formula; symmetry; theory; result
Tl3Cr2PaSe6; C2/m; r2SCAN+rVV10; states at Fermi level with spin-orbit coupling 0.50 per eV per atom
HfSi2; Fddd; r2SCAN; "states at Fermi level with spin-orbit coupling 0.29 per eV per atom; cohesive energy with spin-orbit coupling 5.59 eV/atom"
V12Rh3Ir; Pmmm; r2SCAN; "states at Fermi level with spin-orbit coupling 0.50 per eV per atom; cohesive energy with spin-orbit coupling 5.28 eV/atom"
Au2GaGe; R3m; r2SCAN; states at Fermi level with spin-orbit coupling 0.38 per eV per atom
LaPdAuGe2; P4/nmm; r2SCAN; states at Fermi level with spin-orbit coupling 0.37 per eV per atom
HfPt2Au; Pmmn; r2SCAN; states at Fermi level with spin-orbit coupling 0.36 per eV per atom
CuAu8In2; C2/m; r2SCAN; states at Fermi level with spin-orbit coupling 0.27 per eV per atom
Sr3Mg7Sn4; C2/m; r2SCAN; states at Fermi level with spin-orbit coupling 0.30 per eV per atom
YAlSn; I4_1md; r2SCAN; states at Fermi level with spin-orbit coupling 0.13 per eV per atom
Mg2Sn3; Imma; r2SCAN; states at Fermi level with spin-orbit coupling 0.39 per eV per atom
DyTl; Pm-3m; r2SCAN; states at Fermi level with spin-orbit coupling 0.68 per eV per atom
TcIr; P-6m2; r2SCAN; states at Fermi level with spin-orbit coupling 0.71 per eV per atom
Mg3AgAu6; P2_1/m; r2SCAN; states at Fermi level with spin-orbit coupling 0.26 per eV per atom
CaPt7Bi2P2; I4/mmm; r2SCAN; states at Fermi level with spin-orbit coupling 0.49 per eV per atom
TiPd3Au4; Immm; r2SCAN; states at Fermi level with spin-orbit coupling 0.39 per eV per atom
V2WRu; P4/mmm; r2SCAN; "states at Fermi level with spin-orbit coupling 0.42 per eV per atom; cohesive energy with spin-orbit coupling 6.00 eV/atom"
PdPt2Al2; P4/mbm; r2SCAN; states at Fermi level with spin-orbit coupling 0.26 per eV per atom
RhPdPt; P3m1; r2SCAN; states at Fermi level with spin-orbit coupling 1.31 per eV per atom
Ba3Pd2Pt7; R-3m; r2SCAN; states at Fermi level with spin-orbit coupling 0.50 per eV per atom
La4Bi2Te; I-42d; r2SCAN+rVV10; states at Fermi level with spin-orbit coupling 0.97 per eV per atom
HgSc2Se4; Fd-3m; r2SCAN+rVV10; states at Fermi level with spin-orbit coupling 0.011 per eV per atom
PdPt2Sn4; C2/m; r2SCAN; states at Fermi level with spin-orbit coupling 0.38 per eV per atom
TaNi4Au; F-43m; r2SCAN; states at Fermi level with spin-orbit coupling 0.66 per eV per atom
CrTa2Te2Se4; Pc; r2SCAN+rVV10; states at Fermi level with spin-orbit coupling 0.39 per eV per atom
Mn3Au7; C2/m; r2SCAN; states at Fermi level with spin-orbit coupling 0.37 per eV per atom
Ba3Zn4Sn4; Immm; r2SCAN; states at Fermi level with spin-orbit coupling 0.24 per eV per atom
PaHCl; R-3m; r2SCAN+rVV10; states at Fermi level with spin-orbit coupling 0.72 per eV per atom
Y2Ni2Sn; Cmmm; r2SCAN; states at Fermi level with spin-orbit coupling 0.61 per eV per atom
ScMgAu; Pnma; r2SCAN; states at Fermi level with spin-orbit coupling 0.45 per eV per atom
Ta2Nb5W5; C2/m; r2SCAN; "states at Fermi level with spin-orbit coupling 0.81 per eV per atom; cohesive energy with spin-orbit coupling 7.09 eV/atom"
ScNiPb; P-62m; r2SCAN; states at Fermi level with spin-orbit coupling 0.30 per eV per atom
ScMnRhPt; F-43m; r2SCAN; "states at Fermi level with spin-orbit coupling 0.32 per eV per atom; cohesive energy with spin-orbit coupling 5.31 eV/atom"